Computed values

Cu2CrSe4 (I-42m, no. 121), uniaxial strain ∥ [001]: +2%, transverse dimensions constant by r2SCAN+rVV10 → average distance from each atom to its closest neighbor 2.294 angstrom, shortest center-to-vertex distance in the Cu coordination polyhedron 2.365 angstrom, maximum distance from Cu to its first-shell neighbors 2.365 angstrom
BaSrHf2O6 (R3m), on the lattice of BaSrTi2O6 by GGA-PBEsol → average distance from each atom to its closest neighbor 2.133 angstrom, average Hf-site bond length (6 nearest neighbors) 1.971 angstrom
Pt8Ag (I4/mmm), on the lattice of Fe8Ag by GGA-PBEsol → average distance from each atom to its closest neighbor 2.478 angstrom, Pt-site bond distance averaged over the first neighbor shell 2.627 angstrom
Pt5Cu7 (Cm, no. 8), using the Pt5Pd7 cell parameters by GGA-PBEsol → average distance from each atom to its closest neighbor 2.697 angstrom, average Cu-site bond length (12 nearest neighbors) 2.739 angstrom
InTa3Bi5 (P6/mmm, no. 191), using the InTi3Bi5 cell parameters by r²SCAN → average distance from each atom to its closest neighbor 3.050 angstrom, average Ta-site bond length (10 nearest neighbors) 2.933 angstrom
Pd7In (I4/mmm, no. 139), uniaxial strain ∥ [001]: -4.5%, transverse dimensions constant by r²SCAN → average distance from each atom to its closest neighbor 2.726 angstrom, shortest center-to-vertex distance in the In coordination polyhedron 2.751 angstrom, maximum distance from In to its first-shell neighbors 2.794 angstrom
Fe3PO7 (R3m), on the lattice of Ni3PO7 by r²SCAN → average distance from each atom to its closest neighbor 1.687 angstrom, average Fe-site bond length (5 nearest neighbors) 1.901 angstrom
SnPtS2Se2 (Pm, no. 6), using the TiPtS2Se2 cell parameters by rev-vdW-DF2 → average distance from each atom to its closest neighbor 2.476 angstrom, average Sn-site bond length (6 nearest neighbors) 2.633 angstrom
Hf2Nb3Te4 (Cm, no. 8), strained +2.4% in shear between [001] and [010] by r²SCAN → average distance from each atom to its closest neighbor 2.847 angstrom, shortest center-to-vertex distance in the Nb coordination polyhedron 2.833 angstrom, maximum distance from Nb to its first-shell neighbors 3.068 angstrom
AgMnInTe3 (Cm, no. 8), spin spiral, turn angle 120° by GGA-PBEsol → average distance from each atom to its closest neighbor 2.695 angstrom
Lu2ScNbO7 (Cm, no. 8), using the Lu2AlNbO7 cell parameters by r²SCAN → average distance from each atom to its closest neighbor 1.931 angstrom, average Sc-site bond length (4 nearest neighbors) 1.963 angstrom
9R-BaSiO3, (0001) biaxial strain, ε∥ = +1.5%, ε⊥ = 0 by HSE → average distance from each atom to its closest neighbor 2.017 angstrom, shortest center-to-vertex distance in the O coordination polyhedron 1.789 angstrom, maximum distance from O to its first-shell neighbors 1.876 angstrom
CdHgS2 (Pna21, no. 33), (001) biaxial strain, ε∥ = +1.5%, ε⊥ = 0 by HSE → average distance from each atom to its closest neighbor 2.577 angstrom, shortest center-to-vertex distance in the Hg coordination polyhedron 2.586 angstrom, maximum distance from Hg to its first-shell neighbors 2.595 angstrom
Au2InO4 (I41/a, no. 88), using the Cu2InO4 cell parameters by r²SCAN → average distance from each atom to its closest neighbor 2.030 angstrom, average Au-site bond length (4 nearest neighbors) 2.011 angstrom
Fe3CoNi2 (C2/m, no. 12), using the Fe3CoPd2 cell parameters by GGA-PBEsol → average distance from each atom to its closest neighbor 2.575 angstrom, average Ni-site bond length (12 nearest neighbors) 2.599 angstrom
NiAu2Cu5 (Pmmm, no. 47), using the NiZn2Cu5 cell parameters by r²SCAN → average distance from each atom to its closest neighbor 2.521 angstrom, average Au-site bond length (12 nearest neighbors) 2.555 angstrom
Hf3SSe2Te3 (P3m1, no. 156), (0001) biaxial strain, ε∥ = +1.6%, ε⊥ = 0 by r2SCAN+rVV10 → average distance from each atom to its closest neighbor 2.747 angstrom, shortest center-to-vertex distance in the Hf coordination polyhedron 2.563 angstrom, maximum distance from Hf to its first-shell neighbors 2.868 angstrom
V5Re6Si (Cmmm, no. 65), using the V5Mn6Si cell parameters by r²SCAN → average distance from each atom to its closest neighbor 2.572 angstrom, average Re-site bond length (8 nearest neighbors) 2.581 angstrom
Ag4TiGeSe2Te4 (Cm), on the lattice of Ag4SiGeSe2Te4 by r²SCAN → average distance from each atom to its closest neighbor 2.558 angstrom, average Ti-site bond length (4 nearest neighbors) 2.527 angstrom
PdNiIn2Bi (P3m1, no. 156), (10-10) biaxial strain, ε∥ = +2.25%, ε⊥ = 0 by r²SCAN → average distance from each atom to its closest neighbor 2.783 angstrom, shortest center-to-vertex distance in the In coordination polyhedron 2.749 angstrom, maximum distance from In to its first-shell neighbors 3.337 angstrom
Ti4NiAg (P4/mmm, no. 123), (110) biaxial strain, ε∥ = +2%, ε⊥ = 0 by r²SCAN → average distance from each atom to its closest neighbor 2.732 angstrom, shortest center-to-vertex distance in the Ti coordination polyhedron 2.613 angstrom, maximum distance from Ti to its first-shell neighbors 3.106 angstrom
Ti3TaCo4Si4 (Pmm2), on the lattice of Ti3TaCo4Al4 by GGA-PBEsol → average distance from each atom to its closest neighbor 2.569 angstrom, average Si-site bond length (12 nearest neighbors) 2.695 angstrom
Nb3TiB2Sn2 (P3m1), on the lattice of Nb3TiC2Sn2 by r²SCAN → average distance from each atom to its closest neighbor 2.394 angstrom, average B-site bond length (6 nearest neighbors) 2.228 angstrom
Ca3Zn2Ga (P-3m1, no. 164), (10-10) biaxial strain, ε∥ = +1%, ε⊥ = 0 by r²SCAN → average distance from each atom to its closest neighbor 3.159 angstrom, shortest center-to-vertex distance in the Ca coordination polyhedron 3.151 angstrom, maximum distance from Ca to its first-shell neighbors 3.248 angstrom